| Formula | System | Theory | Remark | Bader charge of the attacked Ta [e] | Bader charge of the leaving N [e] | Bader charge of the molecule's attacking H [e] | Bader charge of the transferred H [e] |
|---|---|---|---|---|---|---|---|
| non-crystalline Ta3N5 | reaction Ta-N + H2 → Ta-H + H-N of one molecule with one Ta-N bond, at one 2.01 Å bond picked as typical, with the attacked Ta bonded to 6 N, and the leaving N to 4 Ta at angles of 87°, 94° and 152° to the bond, with the molecule beside it, before it reacts | r²SCAN+rVV10 | a learned potential made the glass | 2.51 | -1.52 | -0.04 | 0.00 |